Formula, Space group, Functional, Remark, Theoretical band gap [eV], measured
ZnCa2Sb2, Pnma, HSE06, -, 0.56, -
PtLaSb, F-43m, HSE06, -, 0.88, -
Li3SbSe3, R3c, HSE06, -, 2.81, -
HfHgSe2, R-3m, HSE06, -, 0.79, -
VS2Cl2, C2/m, HSE06, -, 2.49, -
Ag3KRb2As2, R-3m, r2SCAN+rVV10, -, 1.55, -
AgCuBr6, P-1, HSE06, -, 1.13, -
Ni3CoCr2, P2/c, r2SCAN, -, 0.00, -
SrAu6In4, P-6, HSE06, -, 0.00, -
TlPuAs2O8, C2/m, HSE06, -, 1.93, -
Pt5PdBa12, C2/m, r2SCAN+rVV10, -, 0.00, -
WBa2KO6, P21/c, r2SCAN, -, 0.00, -
HgRa2F6, Immm, HSE06, -, 4.88, -
rock-salt YN, Fm-3m, HSE06, -, 1.10, band gap 1.5 eV
C6H5BKN3, P-1, r2SCAN+rVV10, -, 4.86, -
NaZnAlF6, P-31c, r2SCAN, -, 6.47, -
NiRhF4, P-1, HSE06, -, 3.06, -
NbCsF6, R-3, GW (G0W0@r2SCAN), -, 10.01, -
Ru3Tb2Ge5, Ibam, r2SCAN, 4f levels left out, 0.00, -
C14H11NO, P-1, HSE06, -, 3.79, -
Sn2TiRbCl8, P-1, HSE06, -, 2.75, -
AgAu2, I41/amd, r2SCAN, -, 0.00, -
La4AgTe3, P2/c, r2SCAN+rVV10, -, 0.00, -
TiZrTe4, P2/m, HSE06, -, 0.00, -
Ba2V3F10, C2/m, HSE06, -, 3.95, -
HgAuF5, P-1, r2SCAN+rVV10, -, 1.79, -
Hf2ScBa3O9, P-3m1, HSE06, -, 0.00, -
CoO2H2, C2/m, GW (G0W0@r2SCAN), -, 3.89, -
TaLuO4, P21/c, HSE06, -, 5.37, -
Ru2BaNaO8, C2/m, HSE06, -, 0.00, -
NpTl2Br8, C2/m, HSE06, -, 0.00, -
K2OsN3O5Cl3, P21/m, HSE06, -, 3.68, -